Q: What does HSE06@PBE give for a two-dimensional crystal of indium sulfide (InS) (P63/mmc, No. 194) (thickness 1 layer)?
A: The electron affinity χ is 4.25 eV.

Q: What does GGA-PBEsol give for Sn3GeTeSe3 (Cm, No. 8) (remark: doubtful)?
A: The mixing energy relative to Sn3GeTe4 and Sn3GeSe4 in the R3m structure is 13.19 meV/atom.

Task: estimate the MS2 result for a sheet of VCrBr6.
Answer: maximum spin magnetic moment on a single atom 2.735 μB

Task: estimate the PBE+D3(BJ) result for a Te-for-Cl substitution (TeCl) (site 2 of 2) in Mg4AsCl5 (P31m, No. 157) (1 out of 15).
Answer: total spin magnetic moment of the cell 1 μB and maximum spin magnetic moment on a single atom 0.397 μB

Q: What does GGA-PBE give for Nb substituting for Ti in HfTiSi2 (R-3m) (1 in 8)?
A: The D(E) averaged from about 0.4 eV below to about 0.4 eV above EF is 0.296 states/eV per atom.

Task: estimate the PBE+D3(BJ) result for the (110) surface of Au-Li-Ga compound AuLiGa (F-43m, No. 216) (19.1 Å thin film) (remark: doubtful: it includes the strain energy of another functional's geometry).
Answer: surface energy σ 0.97 J/m2

Task: estimate the PBE0 result for a neutral Si vacancy defect (VSi) (site 4 of 5) in Ge7Si5 (Cm, No. 8) (36-atom supercell).
Answer: calculated largest energy gap near the Fermi level 0.273 eV, calculated E_LUMO − E_HOMO 0.000 eV, total spin magnetic moment of the cell 0.000 μB and maximum spin magnetic moment on a single atom 0.000 μB

Q: What does GGA-PBE give for a Be-for-Ga substitution (BeGa) in gallium arsenide (GaAs) (1 out of 16)?
A: The unit-cell parameter a is 5.727 angstrom, the average distance from the impurity site to the 4 nearest atoms is 2.298 angstrom and the volume change per atom is -2.076 %.